First-principles data

crystal; space group; system; theory; remark; result
Al1 O3 Sc1; R3c; -; WC; -; hole mass (harmonic mean over directions) 1.082 m_e
As3 Ga5 P2; Cm; ε_[100] = +4.5%, uniaxial; PBEsol; -; "hole mass (harmonic mean over directions) 0.105 m_e; energy relative to the unstrained cell 17.38 meV/atom; uniaxial stress, positive in tension 5.756 GPa"
Li2 Nb1 O6 Ta1; R-3; -; PBEsol; -; hole mass (harmonic mean over directions) 1.681 m_e
Ge1 Li8 O8 Si1; Amm2; ε_[010] = -0.5%, uniaxial; PBE; doubtful; hole mass (harmonic mean over directions) 3.150 m_e
Hf1 O6 Sr2 Ti1; P4/mmm; biaxial ε∥ = +1.5%, (110) plane; PBE; -; "hole mass (harmonic mean over directions) 1.317 m_e; energy relative to the unstrained cell 6.599 meV/atom; mean in-plane stress, positive in tension 5.141 GPa"
Ba3 O9 Ti2 Zr1; Pmm2; under biaxial strain of +3.6% in the (001) plane, other dimensions fixed; PBE; doubtful; hole mass (harmonic mean over directions) 1.410 m_e
Au1 B1 S2; I-42d; -; PBE+D3(BJ); -; hole mass (harmonic mean over directions) 0.621 m_e
Ca1 Hf1 O8 Ta2; P2; -; optB88-vdW; doubtful; hole mass (harmonic mean over directions) 2.574 m_e
Mg1 O3 Zn2; P3m1; -; LDA+U; doubtful; hole mass (harmonic mean over directions) 0.663 m_e
anti-K2NiF4-type Sr4Sb2O; -; -; RPBE; -; "hole mass (harmonic mean over directions) 0.278 m_e; shear modulus (Hill average) 27.22 GPa; Young's modulus (Hill average) 66.68 GPa; elastic constant C11 82.01 GPa; elastic constant C12 20.57 GPa"
Mo3 S6 Se2 W1; Pm; -; r2SCAN; -; hole mass (harmonic mean over directions) 0.725 m_e
SrBiCuS3; Cmcm; -; BLYP; -; hole mass (harmonic mean over directions) 3.103 m_e
F2 V1; P42/mnm; -; mBJ; -; "hole mass (harmonic mean over directions) 4.410 m_e; largest spin moment on one atom 2.760 μB"
Hf1 O8 Zr3; C2/m; -; r2SCAN; doubtful; hole mass (harmonic mean over directions) 0.708 m_e
Al3 In1 O6; R-3; R-3 chemical order, 50% hetero-pairs; PBE; doubtful; hole mass (harmonic mean over directions) 1.998 m_e
spinel ZnIn2O4; Fd-3m; +2% uniaxial strain along [111], other dimensions held; LDA; doubtful; hole mass (harmonic mean over directions) 1.568 m_e